Simulation summary

Within r²SCAN ΔSCF on r²SCAN+rVV10 geometries, a Si atom (in Cl5Si2; bonded to 3 Cl and Si, and to O of the surface) of the adsorbed product of the step O-H* + Si2Cl6 → O-Si(SiCl3)Cl2* + HCl (SiCl3 = trichlorosilyl) on La2O3(0001) (hexagonal, hydroxylated, 10.0 OH/nm²) (adsorbed at an areal density of 0.83/nm²) (remark: not checked against measurements; one of several forms of this termination; the surface is metastable, as it has a lower form; the product may have lower forms) is found to have an initial-state part of the Si 2p3/2 shift (relative to Si bonded to 3 Cl and Si in gaseous Si2Cl6) of -2.03 eV.